DFT results

| Compound | Symmetry | Case | Theory | Remark | Result | observed |
|---|---|---|---|---|---|---|
| CrRu2Rh6 | C2/m | - | SevenNet-0 (machine-learned potential) | - | bulk modulus B 242 GPa | - |
| LaAg2O4 | I41/a | +0.75% biaxial strain in the (001) plane | SG4 | - | strain-induced change in total energy 0.636 meV per atom; mean in-plane normal stress in the tension-positive convention 1.227 GPa | - |
| Pt2In3 | P-3m1 | -3% uniaxial strain along [0001] | DFT (r2SCAN) | - | mean lateral strain ε_lat 1.147 % | - |
| V6WFe | Amm2 | +1% biaxial strain in the (001) plane, other dimensions held | r2SCAN+rVV10 | - | DOS near EF (about ±0.2 eV) 1.062 states/eV per atom; strain-induced change in total energy 3.770 meV per atom; mean in-plane normal stress in the tension-positive convention 4.575 GPa | - |
| Sc5InN6 | P4/mmm | - | PET-MAD-S 1.6 (machine-learned potential) | - | minimum optical phonon frequency ω_min at the Γ point (imaginary modes negative) 108.6 1/cm | - |
| CaRhSe3 | Cmcm | - | DFT (PBEsol) | - | DOS near EF (about ±0.2 eV) 0.461 states/eV per atom | - |
| CSe2 | Cmce | at 1 GPa | HSE06+D3 | - | calculated density 3.360 g/cm³; average nearest-neighbour interatomic distance 1.687 Å; shortest C nearest-neighbor distance 1.687 Å | - |
| BaCaMn4As4 | Pm | - | PBEsol+DMFT | not the ground state | largest screened d-shell local moment in the paramagnetic phase 3.095 μB; largest equal-time local magnetic moment of any d shell 3.357 μB | - |
| TlNa2Bi | Pmmn | - | DFT (LDA) | doubtful: it includes the strain energy of another functional's geometry | formation energy from the elements -0.31 eV per atom | - |
| ZrMo2O8 | P-3m1 | - | HSEsol | - | computed Eg (direct) 4.618 eV | - |
| C6Br6 | P21/c | +0.75% biaxial strain in the (100) plane | CHGNet 0.3.0+D3(BJ) (machine-learned potential) | doubtful: it relaxed to a cell whose proportions differ from the given one's by over 8% | V/N 20.6 Å³ per atom | - |
| K2CuCl3 | I4/mmm | - | TASK | - | computed Eg (direct) 3.529 eV | - |
| Na2FeSnS4 | Fmm2 | - | hybrid DFT (HSE06) | - | maximum atom-resolved spin moment 3.465 μB | - |
| SrLaGaO4 | I4mm | - | DFT (r2SCAN) | - | calculated density 6.423 g/cm³; average nearest-neighbour interatomic distance 2.114 Å; lattice parameter a 3.849 Å; c lattice constant 12.57 Å; average distance from the Ga site to its 6 nearest neighbors 1.984 Å | SrLaGaO4 (K2NiF4 type, I4/mmm): density 6.388 g/cm³ |
| Mo3Rh4Ir | Cmm2 | - | vdW-DF-cx | - | DOS near EF (about ±0.2 eV) 0.965 states/eV per atom | - |
| CoSn8 | P-62m | - | r2SCAN+rVV10 | - | V/N 24.7 Å³ per atom | - |